First-principles data

1. Ga2TeSe4 in I4/m: HSE computed min. direct gap 2.49 eV, computed SOC-corrected band gap 2.21 eV, computed lowest direct energy gap with spin–orbit effects 2.44 eV